formula & space group & functional & K0 [GPa] \\
\hline
Tb5Au2Sb & I4/mcm & r2SCAN & 70 \\
Ho2Te3 & Fddd & r2SCAN+rVV10 & 37 \\